Calculated properties

| compound | symmetry | system | measured | theory | remark | result |
|---|---|---|---|---|---|---|
| Ta5NbC3 | Cm | -2% (100) biaxial strain | - | GGA-PBEsol | - | density of states within about 0.2 eV of the Fermi level 0.262 states/eV per atom; energy relative to the unstrained cell 18.38 meV/atom; mean in-plane stress, positive in tension -11.10 GPa |
| TaSn2Se6 | P-3m1 | +3% (0001) biaxial strain | - | PBE+D3(BJ) | - | density of states within about 0.2 eV of the Fermi level 0.304 states/eV per atom; energy relative to the unstrained cell 17.08 meV/atom; mean in-plane stress, positive in tension 3.586 GPa |
| GaAlNAs | P-6m2 | - | - | GGA-PBE | doubtful | density of states within about 0.2 eV of the Fermi level 0.050 states/eV per atom |
| TaGe2 | I4/mmm | at 9 GPa | - | r²SCAN | - | density of states within about 0.2 eV of the Fermi level 0.432 states/eV per atom |
| PbZnSTe | P4/mmm | external pressure of 1 GPa | - | GGA-PBEsol | - | density of states within about 0.2 eV of the Fermi level 0.329 states/eV per atom; mean Fermi velocity 5.821 10⁵ m/s |
| Ta4BC | I422 | +6.75% [001]/[100] shear strain | - | LAK | - | density of states within about 0.2 eV of the Fermi level 0.429 states/eV per atom |
| alpha-Ti | P63/mmc | - | - | LAK | - | density of states within about 0.2 eV of the Fermi level 0.848 states/eV per atom |
| L12 CrPt3 | Pm-3m | - | ordered moment 2.22 μB (for Cr, 300 K, ordered alloy) | GGA-PBEsol | - | density of states within about 0.2 eV of the Fermi level 1.189 states/eV per atom; spin polarisation near the Fermi level 58.33 %; largest spin moment on one atom 2.639 μB |